{"formula": "(10-10) α-quartz SiO2 bearing 7.6 vicinal OH groups per nm²", "case": "etch step (*O)2SiF2 + HF(g) + NH3(g) → (*O)SiF3 + *OH + NH3(g) (HF breaking the Si-O back bond, with NH3 as the proton's relay; once the site has reacted with 1 HF), cell area 1.31 nm²", "xc": "rev-vdW-DF2//r2SCAN+rVV10", "remark": "not checked against measurements; a proton is already shared or passed in the adsorbed state", "co-adsorption energy of both molecules before reaction (negative if bound) [eV]": -1.72}
{"formula": "hydrogen-passivated Si0.5Ge0.5(100)-2×1 surface with a single H bonded to every dimer atom", "case": "etch step (*GeH)(*Si)2Si(OH) + H2O(g) + H2O(g) → (*Si)2Si(OH)2 + *GeH2 + H2O(g) (H2O breaking the Si-Ge dimer bond, with a second H2O as the proton's relay), silicon atom with starting bonds of 1.66 Å to oxygen, 2.35 and 2.36 Å to silicon and 2.47 Å to germanium, losing the 2.47 Å bond, 1.22 nm² simulation cell", "xc": "r2SCAN+rVV10", "remark": "not checked against measurements; one random arrangement of the alloy", "co-adsorption energy of both molecules before reaction (negative if bound) [eV]": -0.92, "reaction energy (from the separated reactants to the separated products) [eV]": -1.03, "reaction energy (from the separated reactants to the adsorbed products, before desorption) [eV]": -1.36, "desorption energy of the gaseous product [eV]": 0.33}
{"formula": "β-Si3N4(0001) with 6.0 NH2 and 6.0 NH per nm²", "case": "reaction N-AlCl2* + NH3 + NH3 → N-AlCl(NH2)* + NH3·HCl (co-reactant's ligand exchange; following N-H* + AlCl3 → N-AlCl2* + HCl; the grafted Al is bonded to one N and two NH2 of the surface), 1.50 nm² cell", "xc": "HSE06-D3(BJ)//r2SCAN+rVV10", "remark": "not checked against measurements", "co-adsorption energy of both molecules before reaction (negative if bound) [eV]": -0.84}
{"formula": "H-terminated Ge(100)-(2×1) (one H per dimer atom)", "case": "etch step (*Ge)Ge(OH)3 + H2O(g) + NH3(g) → *GeH + Ge(OH)4(g) + NH3(g) (H2O breaking the last Ge-Ge back bond, with NH3 as the proton's relay; once the site has reacted with 2 H2O), cell area 1.28 nm²", "xc": "RPBE//r2SCAN+rVV10", "remark": "not checked against measurements", "co-adsorption energy of both molecules before reaction (negative if bound) [eV]": -0.47}
{"formula": "bixbyite-structure Y2O3(111) after fluorination, 9.3 F·nm⁻²", "case": "etch step *YF2 + *O + HF(g) + H2O(g) → *YF2-F + *O-H + H2O(g) (HF splitting its H-F bond over YF2 and O, with H2O as the proton's relay), r(Y–O) 2.20, 2.22, 2.28 and 2.33 Å, r(Y–F) 2.29 and 2.38 Å in the initial state, 1.94 nm² cell", "xc": "RPBE//r2SCAN+rVV10", "remark": "not checked against measurements; the surface has many forms, and lower ones may exist", "co-adsorption energy of both molecules before reaction (negative if bound) [eV]": -0.39, "reaction energy (from the separated reactants to the separated products) [eV]": -1.00, "reaction energy (from the separated reactants to the adsorbed products, before desorption) [eV]": -1.36, "desorption energy of the gaseous product [eV]": 0.36}